Calculated properties

With r²SCAN, we obtain for Co and Fe on each other's sites in FeCo3 (space group P4/mmm) (charge: 0) a ΔE for site exchange of a nearby atom pair of 0.08 eV. With r²SCAN, we obtain for the tin–strontium anti-site defect pair in SrSn3 (space group R-3m) (charge: 0) a ΔE for site exchange of a nearby atom pair of 1.38 eV. Calculations on Al and Sr on each other's sites in SrAl4 (space group I4/mmm) (charge: 0) with r²SCAN yield a ΔE for site exchange of a nearby atom pair of 3.82 eV. Calculations on the indium–titanium anti-site defect pair in Ti4InN (space group Cmcm) (charge: 0) with r²SCAN yield a ΔE for site exchange of a nearby atom pair of 2.13 eV. Calculations on the oxygen–rhodium anti-site defect pair in rhodium(III) oxide (space group Pbcn) (charge: 0) with r²SCAN yield a ΔE for site exchange of a nearby atom pair of 6.34 eV. Calculations on Cd and Hg on each other's sites in HgCd4Se5 (space group R3m) (charge: 0) with r²SCAN+rVV10 yield a ΔE for site exchange of a nearby atom pair of 0.01 eV. Calculations on the chromium–potassium anti-site defect pair in chromium potassium sulfate (space group P-3) (charge: 0) with r²SCAN+U (remark: ends as another defect, in which an exchanged atom lies far from the site that it was given) yield a ΔE for site exchange of a nearby atom pair of 5.20 eV. Calculations on the indium–strontium anti-site defect pair in brownmillerite-type Sr2In2O5 (charge: 0) with r²SCAN yield a ΔE for site exchange of a nearby atom pair of 1.72 eV. With r²SCAN, we obtain for Cu and Ga on each other's sites in CuGa2O(SeO3)3 (space group Pmna) (charge: 0) a ΔE for site exchange of a nearby atom pair of -0.24 eV. With r²SCAN, we obtain for the boron–iron anti-site defect pair in tetragonal diiron boride (space group I4/mcm) (charge: 0) a ΔE for site exchange of a nearby atom pair of 3.03 eV. With r²SCAN, we obtain for the nickel–titanium anti-site defect pair in NiTi3S6 (space group R-3) (charge: 0) a ΔE for site exchange of a nearby atom pair of 0.94 eV. Calculations on the mercury–zinc anti-site defect pair in Mg2HgZn2Se5 (space group I-4m2) (charge: 0) with r²SCAN+rVV10 yield a ΔE for site exchange of a nearby atom pair of -0.04 eV. Calculations on the molybdenum–yttrium anti-site defect pair in Y6MoO12 (space group R-3) (charge: 0) with r²SCAN yield a ΔE for site exchange of a nearby atom pair of 1.56 eV. With r²SCAN+U, we obtain for the nickel–ruthenium anti-site defect pair in 6H-perovskite Ba3NiRu2O9 (charge: 0) a ΔE for site exchange of a nearby atom pair of 1.76 eV. With r²SCAN+U, we obtain for the barium–chromium anti-site defect pair in Ba5Cr5O14 (space group C2/m) (charge: 0) (remark: ends as another defect, in which an exchanged atom lies far from the site that it was given) a ΔE for site exchange of a nearby atom pair of 4.54 eV. With r²SCAN+rVV10, we obtain for the dysprosium–yttrium anti-site defect pair in K3Dy2YTe6 (space group C2/m) (charge: 0) a ΔE for site exchange of a nearby atom pair of 0.00 eV. Calculations on In and Sc on each other's sites in ScInO3 (space group R-3) (charge: 0) with r²SCAN yield a ΔE for site exchange of a nearby atom pair of 0.14 eV. Calculations on Nb and Sn on each other's sites in SnNb2O6 (space group C2/c) (charge: 0) with r²SCAN yield a ΔE for site exchange of a nearby atom pair of 3.61 eV. With r²SCAN, we obtain for Sn and Ti on each other's sites in Ti9SnO20 (space group C2/m) (charge: 0) a ΔE for site exchange of a nearby atom pair of -0.07 eV. Calculations on the lanthanum–nickel anti-site defect pair in lanthanum nickel carbide (space group Amm2) (charge: 0) with r²SCAN (remark: ends as another defect, in which an exchanged atom lies far from the site that it was given) yield a ΔE for site exchange of a nearby atom pair of 6.54 eV. With r²SCAN, we obtain for the chromium–neodymium anti-site defect pair in NdCrS3 (space group Pnma) (charge: 0) a ΔE for site exchange of a nearby atom pair of 4.01 eV. With r²SCAN, we obtain for Pd and Sr on each other's sites in SrPdP (space group P63/mmc) (charge: 0) a ΔE for site exchange of a nearby atom pair of 4.44 eV. Calculations on the lanthanum–strontium anti-site defect pair in SrLa2WO7 (space group P2_1/c) (charge: 0) with r²SCAN yield a ΔE for site exchange of a nearby atom pair of 0.69 eV. With r²SCAN, we obtain for the oxygen–titanium anti-site defect pair in anatase (titanium dioxide) (charge: 0) (remark: ends as another defect, in which an exchanged atom lies far from the site that it was given) a ΔE for site exchange of a nearby atom pair of 12.44 eV. With r²SCAN+rVV10, we obtain for the indium–silicon anti-site defect pair in InSiS3 (space group P-31m) (charge: 0) a ΔE for site exchange of a nearby atom pair of 2.90 eV. With r²SCAN, we obtain for the cobalt–ruthenium anti-site defect pair in CoRu7 (space group P-6m2) (charge: 0) a ΔE for site exchange of a nearby atom pair of -0.18 eV. Calculations on the arsenic–antimony anti-site defect pair in Ga8SbAs7 (space group F-43m) (charge: 0) with r²SCAN yield a ΔE for site exchange of a nearby atom pair of -0.23 eV. Calculations on the boron–cobalt anti-site defect pair in tricobalt boride (space group Pnma) (charge: 0) with r²SCAN (remark: ends as another defect, in which an exchanged atom lies far from the site that it was given) yield a ΔE for site exchange of a nearby atom pair of 2.30 eV. Calculations on the tungsten–zinc anti-site defect pair in zinc tungstate (space group C2/c) (charge: 0) with r²SCAN+rVV10 yield a ΔE for site exchange of a nearby atom pair of 2.56 eV. Calculations on the magnesium–yttrium anti-site defect pair in YMgPd (space group P-62m) (charge: 0) with r²SCAN yield a ΔE for site exchange of a nearby atom pair of 0.78 eV. Calculations on Cd and Zn on each other's sites in Cd5ZnO6 (space group C2/m) (charge: 0) with r²SCAN yield a ΔE for site exchange of a nearby atom pair of 0.00 eV. Calculations on the calcium–titanium anti-site defect pair in Ca2Ti3O8 (space group C2/m) (charge: 0) with r²SCAN yield a ΔE for site exchange of a nearby atom pair of 2.45 eV.